At the rev-vdW-DF2//r2SCAN+rVV10 level, the etch step HF(g) → F (on 1 Zr) + H (on 1 O) (HF splitting its H-F bond, starting over Zr and O) on hydroxylated monoclinic ZrO2(001), with 7.5 bridging OH per nm² (1.07 nm² cell) (remark: not checked against measurements) shows an adsorption energy before reaction (negative if bound) of -0.63 eV and a reaction energy (from the separated reactants to the product) of -1.37 eV. At the HSE06 on r2SCAN geometries level, a Ga atom (bonded to 4 O at 1.81 to 1.87 Å) (the highest in coupling of 3 such) in a-Ga-Zn-O (cation ratio Ga:Zn = 2:1) (undefected host, quenched structure no. 5) (remark: such values missed their lab check; a learned potential made the glass) shows a quadrupole coupling C_Q of ⁷¹Ga of 17.2 MHz. According to LAK on r2SCAN geometries, SiGe (F-43m) with Mn on 3.12% of the Si sites (7.3×10²⁰ cm⁻³) (ordered alloy, periodic array of neutral dopants, at the undoped r2SCAN lattice, no spin-orbit coupling) (remark: not checked against measurements; its carriers are neither clearly free nor bound; the valence band edge is ill-defined) has a shift on doping of the lowest level into which the valence band edge splits (majority spin) of -0.364 eV, a spectral weight of the lowest level into which the valence band edge splits (majority spin) of 53 %, a shift on doping of the second-lowest level into which the valence band edge splits (majority spin) of 0.683 eV and a spectral weight of the second-lowest level into which the valence band edge splits (majority spin) of 44 %. According to r2SCAN, hydrogen interstitial defect in a-In-Ti-O, In/Ti = 5/1 (E<sub>F</sub> = E<sub>CBM</sub>, μ = ½E(H<sub>2</sub>)) (remark: a learned potential made the glass; the activation energy is too high, to judge by measurements on In-Ga-Zn oxides) has a standard deviation over samples of the lowest formation energy plus long-range migration barrier (charge +1) of 0.08 eV. At the HISS level, C on Al's site next to a vacancy of O in α-Al2O3 (space group R-3c) (net spin 1 μB at charge -2 and 0 μB at charge -3, in a metastable form at charge -2) (remark: it has rearranged away from the named sites; the same atoms are lower as another defect; one charge is never the lowest (negative U); a lower electronic state was found; one vibration describes it poorly; such values missed their lab check) shows an effective phonon energy (charge -2, along the -2/-3 configuration coordinate) of 38 meV, a Huang Rhys factor (charge -3, from the geometry of charge -2) of 100, an effective phonon energy (charge -3, along the -2/-3 configuration coordinate) of 49 meV and an emission width at 0 K (electron capture at charge -2) of 0.63 eV. According to r2SCAN, an In atom (bonded to 5 O; to 6 O without the defect; 2.18 Å from the defect) at an O vacancy (charge 0; the missing O was bonded to 3 In and 1 Zn; nearest metals In at 2.2 Å, In at 2.3 Å, Zn at 2.4 Å, Zn at 3.2 Å and Zn at 3.2 Å) in amorphous In-Ga-Zn oxide (In:Ga:Zn = 2:1:3) (remark: such values missed their lab check, which had only other elements; a learned potential made the glass; it may ionize in a larger cell; includes a lasting rearrangement of the glass) has a quadrupole coupling C_Q of ¹¹⁵In of 185 MHz and a field-gradient asymmetry η of 0.84. At the LAK on r2SCAN geometries level, an O atom (bonded to 1 In and 3 Zn; 3.81 Å from the defect) at interstitial H (charge +1; as a hydroxyl; nearest metals In at 2.5 Å, Zn at 2.5 Å, Zn at 2.6 Å, Zn at 2.8 Å and Zn at 2.8 Å) in amorphous In-Zn oxide (In:Zn = 1:5) (remark: such values missed their lab check; a learned potential made the glass; includes a lasting rearrangement of the glass) shows a quadrupole coupling C_Q of ¹⁷O of 1.88 MHz. According to HSE06-D3(BJ) on r2SCAN+rVV10 geometries, a bilayer of HfSSe (S-Hf-Se from the bottom) in AbC CaB stacking (registry given bottom first, anions in caps) (remark: not checked against measurements; sensitive to the layer spacing, which this method didn't relax) has an energy relative to AbC AbC stacking of 122.94 meV per unit cell.